Formula & Space group & Theory & Remark & Mixing energy relative to Pb$_2$FeTaO$_6$ and Pb$_2$RuTaO$_6$ in the P4/mmm structure [meV per atom] \\
\hline
Pb$_4$FeRuTa$_2$O$_{12}$ & I4/mmm, tetragonal & BLYP & doubtful: it includes the strain energy of another functional's geometry & -27.76 \\